DFT results

ZrSiO4 [I41/amd], -4.5% uniaxial strain along [110], other dimensions held by r2SCAN => static dielectric constant κ 11.6 [experimental value: unstrained ZrSiO4 (tetragonal, I41/amd): static permittivity 12]
In<sub>5</sub>Al<sub>2</sub>GaSe<sub>8</sub> [#5] by r2SCAN => V/N 26.9 Å³ per atom